Computed values

According to r2SCAN, Ti2WPd (space group P4/mmm) has a minimum titanium–tungsten bond distance d_min of 2.70 Å and a minimum titanium–palladium bond distance d_min of 2.77 Å.

At the r2SCAN level, HfTiMoPt (space group F-43m) shows a minimum hafnium–molybdenum bond distance d_min of 2.78 Å, a minimum hafnium–platinum bond distance d_min of 2.78 Å and a minimum titanium–molybdenum bond distance d_min of 2.78 Å.

According to r2SCAN+U, copper aluminate (space group No. 141) has a minimum aluminum–oxygen bond distance d_min of 1.90 Å and a minimum copper–oxygen bond distance d_min of 1.95 Å.

At the r2SCAN level, Ga3NiMg3 (space group No. 12) shows a minimum nickel–gallium bond distance d_min of 2.34 Å, a closest Ga–Ga contact distance of 2.52 Å, a minimum magnesium–gallium bond distance d_min of 2.71 Å and a minimum magnesium–nickel bond distance d_min of 2.79 Å.

At the r2SCAN level, Sn3CoZr5 (space group No. 193) shows a minimum zirconium–cobalt bond distance d_min of 2.63 Å, a closest Zr–Zr contact distance of 2.92 Å and a minimum zirconium–tin bond distance d_min of 2.98 Å.

According to r2SCAN, Au3Cu5Pd3 (space group No. 8) has a minimum copper–gold bond distance d_min of 2.61 Å and a minimum palladium–copper bond distance d_min of 2.61 Å.

At the r2SCAN level, SrGaOsO5 (space group C2/c) shows a minimum gallium–oxygen bond distance d_min of 1.84 Å, a minimum osmium–oxygen bond distance d_min of 1.90 Å and a minimum strontium–oxygen bond distance d_min of 2.51 Å.

At the r2SCAN level, KCON5 (space group No. 14) shows a closest N–N contact distance of 1.28 Å, a minimum oxygen–nitrogen bond distance d_min of 1.28 Å, a minimum carbon–nitrogen bond distance d_min of 1.34 Å and a minimum potassium–oxygen bond distance d_min of 2.87 Å.

At the r2SCAN level, NiCoSr (space group No. 74) shows a closest Co–Co contact distance of 2.50 Å, a minimum cobalt–nickel bond distance d_min of 2.66 Å and a minimum strontium–nickel bond distance d_min of 3.00 Å.

At the r2SCAN+U level, AcNiRuO6 (space group P312) shows a minimum nickel–oxygen bond distance d_min of 1.87 Å, a minimum ruthenium–oxygen bond distance d_min of 1.94 Å and a minimum actinium–oxygen bond distance d_min of 2.50 Å.

According to r2SCAN, Pt3MnLa2Ge4 (space group No. 115) has a minimum platinum–germanium bond distance d_min of 2.51 Å, a minimum manganese–germanium bond distance d_min of 2.59 Å and a minimum lanthanum–germanium bond distance d_min of 3.31 Å.

At the r2SCAN+U level, VMg14CaO16 (space group No. 123) shows a minimum magnesium–oxygen bond distance d_min of 2.01 Å, a minimum calcium–oxygen bond distance d_min of 2.14 Å and a minimum vanadium–oxygen bond distance d_min of 2.14 Å.

At the r2SCAN level, ZnPd2Mg5 (space group No. 55) shows a minimum magnesium–zinc bond distance d_min of 2.68 Å and a minimum magnesium–palladium bond distance d_min of 2.78 Å.

At the r2SCAN level, CsCuZnF6 (space group P312) shows a minimum copper–fluorine bond distance d_min of 1.90 Å, a minimum zinc–fluorine bond distance d_min of 2.03 Å and a minimum cesium–fluorine bond distance d_min of 2.97 Å.

At the r2SCAN level, La7Rh4Pt (space group Cm) shows a minimum lanthanum–rhodium bond distance d_min of 2.84 Å and a minimum lanthanum–platinum bond distance d_min of 2.93 Å.

According to r2SCAN+rVV10, RbErMgCl6 (space group P-31c) has a minimum magnesium–chlorine bond distance d_min of 2.51 Å, a minimum erbium–chlorine bond distance d_min of 2.61 Å and a minimum rubidium–chlorine bond distance d_min of 3.24 Å.

At the r2SCAN level, Ca2YSnO (space group P4/mmm) shows a minimum calcium–oxygen bond distance d_min of 2.39 Å, a minimum yttrium–oxygen bond distance d_min of 2.39 Å and a minimum yttrium–tin bond distance d_min of 3.38 Å.

According to r2SCAN, AuPd6V2 (space group No. 69) has a minimum vanadium–palladium bond distance d_min of 2.68 Å and a minimum palladium–gold bond distance d_min of 2.73 Å.

At the r2SCAN level, Zn10Au3Ag3 (space group No. 189) shows a closest Zn–Zn contact distance of 2.53 Å, a minimum gold–zinc bond distance d_min of 2.57 Å and a minimum silver–zinc bond distance d_min of 2.65 Å.

According to r2SCAN, Pd6CuSe2 (space group Fmmm) has a minimum palladium–selenium bond distance d_min of 2.51 Å and a minimum palladium–copper bond distance d_min of 2.60 Å.

At the r2SCAN level, LaSc2Cu4Al (space group R-3m) shows a minimum copper–aluminum bond distance d_min of 2.47 Å, a minimum scandium–copper bond distance d_min of 2.63 Å and a minimum lanthanum–copper bond distance d_min of 3.20 Å.

At the r2SCAN level, Y2SCl4 (space group No. 15) shows a minimum yttrium–chlorine bond distance d_min of 2.70 Å and a minimum yttrium–sulfur bond distance d_min of 2.74 Å.

According to r2SCAN, Au3SrBa5 (space group No. 10) has a minimum strontium–gold bond distance d_min of 3.17 Å and a minimum barium–gold bond distance d_min of 3.27 Å.

According to r2SCAN, Ga2Fe3Si3 (space group No. 2) has a minimum iron–silicon bond distance d_min of 2.23 Å and a minimum iron–gallium bond distance d_min of 2.40 Å.